When orthorhombic ordered Ga$_{0.2}$Al$_{0.8}$N (Immm) (P = 3 GPa) is calculated with SCAN+rVV10, the atomic volume is 8.3 Å³/atom. When Ru4Al3Sn (Pmmm) is calculated with HISS+SOC, the atomic volume is 13.8 Å³/atom. When orthorhombic Ga1 Sc1 Zr4 (Cmmm) is calculated with PBEsol, the atomic volume is 20.8 Å³/atom. When cubic F6 Hf1 Mn1 (Fm$\bar{3}$m) is calculated with AM05, the atomic volume is 17.3 Å³/atom. We ran HSE06 on Sc4Ag4AlGa3 (Imm2) and found that its atomic volume is 18.7 Å³/atom. We ran MACE-MPA-0 (machine-learned potential) on tetragonal As2 Cu1 Sb1 (I$\bar{4}$2d) and found that its atomic volume is 24.8 Å³/atom. We ran PBEsol on tetragonal Cr1 Mo2 Ti1 (P4/mmm) and found that its atomic volume is 14.3 Å³/atom. When InGa3P3Sb (P3m1) is calculated with LDA, the atomic volume is 23.0 Å³/atom.